| formula | space group | system | observed | functional | remark | result |
|---|---|---|---|---|---|---|
| Cr3Ge | Pm-3n | -3% uniaxial strain along [110] | - | r2SCAN | - | volume per atom 11.6 Å^3/atom |
| MgFBr | No. 194 | +1.2% uniaxial strain along [1-100] | - | HSE06 | - | calculated lowest direct band-gap energy E_dir 5.164 eV |
| Ta2ZrN3 | No. 139 | - | - | MS2 | doubtful: it includes the strain energy of another functional's geometry | enthalpy of formation -1.20 eV/atom |
| CuSbTe2 | No. 160 | at 6 GPa | - | LDA | - | volume per atom 22.8 Å^3/atom |
| VHf3N4 | No. 44 | - | - | PET-OMat-S (machine-learned potential) | - | bulk elastic modulus 262 GPa |
| V3NbTa2N6 | No. 174 | +3% biaxial strain in the (0001) plane, other dimensions held | - | vdW-DF-C09 | doubtful: the average over energy may be far from the value at the Fermi level itself, and can even change the other way | density of states within about 0.4 eV of the Fermi energy 0.253 states/eV per atom |
| Mg3Si2GeN6 | No. 157 | - | - | PBEsol | - | volume per atom 11.2 Å^3/atom |
| Co4Ir | No. 139 | - | - | PBEsol | - | density of states within about 0.2 eV of the Fermi energy 1.345 states/eV per atom; spin polarization P close to the Fermi level -29.27 %; largest atomic spin magnetic moment 1.642 μB; intraband plasma frequency ω_p (isotropic average) 5.558 eV; intraband plasma frequency ω_p (E ∥ ab) 5.981 eV; bare c-axis plasma frequency ω_p,c 4.596 eV |
| Bi2Sb2SeTe5 | - | 2D slab, +3% uniaxial strain along a shortest lattice vector, other dimensions held | - | HSE06+D3(BJ) | - | calculated lowest direct band-gap energy E_dir 1.213 eV |
| Al6ZnPd | No. 47 | - | - | LDA (VWN) | - | calculated bandgap 0.00 eV |
| ordered MoSe0.5S1.5 | - | 2D slab, -0.8% biaxial strain in its plane | - | LDA | doubtful | ionisation energy 5.75 eV |
| Zn3NCl3 | No. 221 | - | - | PBEsol | - | volume per atom 15.7 Å^3/atom |
| WTeO6 | R-3 | +3% biaxial strain in the (0001) plane | - | GW (G₀W₀@PBE) | - | calculated bandgap 2.70 eV |
| SnWS3Se | P3m1 | - | - | vdW-DF | - | enthalpy of formation -0.46 eV/atom |
| FeBi2InO6 | No. 146 | - | - | PBEsol | - | volume per atom 13.4 Å^3/atom |
| MnFePdNi5 | Amm2 | -1.2% uniaxial strain along [010] | - | PBE | - | total magnetic moment per atom 1.22 μ_B/atom |
| MnAuC2O6 | No. 148 | - | - | LDA | - | volume per atom 10.2 Å^3/atom |
| InGaSe2 | P63mc | - | - | vdW-DF-cx | - | wavenumber of the lowest-lying optical phonon at the Brillouin zone centre (negative if imaginary) -29.14 1/cm |
| AlTaO4 | I-4m2 | - | - | PBEsol | without LO-TO splitting | highest Γ-point phonon frequency 732 1/cm |
| Ag6YLu | No. 166 | - | - | PBEsol | - | enthalpy of formation -0.22 eV/atom |
| ordered Ba0.75Sr0.25O | No. 221 | +4.5% uniaxial strain along [001] | - | MACE-MPA-0 (machine-learned potential) | - | strain energy per atom 11.06 meV per atom; uniaxial stress (tension positive) 3.465 GPa |
| Ge3Si3N8 | P-6 | - | - | PBEsol | - | calculated bandgap 3.19 eV |
| TlI | Fm-3m | - | TlI (Cmcm): band gap 2.8 eV | HSE06 | - | calculated lowest direct band-gap energy E_dir 2.650 eV |
| Al3Ga3N5P | No. 8 | +3% biaxial strain in the (001) plane, other dimensions held | - | PBEsol | - | average nearest-neighbor distance ⟨d_NN⟩ 1.975 Å; smallest first-neighbour distance of aluminum 1.872 Å; distance from aluminum to the furthest atom in its first coordination sphere 1.963 Å |
| CaSb2O6 | No. 162 | on the lattice of PbSb2O6 | - | RPBE | doubtful | harmonic average of the effective mass of holes over crystal directions 4.934 mₑ |
| LiNa2CuS2 | P-6m2 | - | - | PET-OMat-S (machine-learned potential) | - | bulk elastic modulus 40 GPa |
| TiZr2HfO8 | No. 6 | +2.4% biaxial strain in the (001) plane, other dimensions held | - | PET-MAD-S 1.6 (machine-learned potential) | - | strain energy per atom 12.13 meV per atom; mean biaxial stress (tension positive) 6.622 GPa |
| Cd2V2O7 | C2/m | -3.6% biaxial strain in the (001) plane | - | r2SCAN | doubtful | electron band mass 1.73 mₑ |
| Sn2CuAu | No. 156 | - | - | optB88-vdW | - | volume per atom 21.7 Å^3/atom |
| Ga2AlBAs4 | Pmm2 | - | - | rVV10 | - | enthalpy of formation 0.32 eV/atom |
| CdSnSSe | - | 2D slab, on the lattice of SnGeSSe | - | LDA | - | density of states within about 0.2 eV of the Fermi energy 0.131 states/eV per atom |
| SnVSe4 | - | 2D slab | - | WC | - | work function 5.64 eV |